According to r2SCAN, Ag2Cr2TiS6 (P-31m) has a cv at 298 K of 0.446 J/(g K).
At the r2SCAN+rVV10 level, Rb2CeSc2S6 (C2/m) shows a cv at 298 K of 0.428 J/(g K).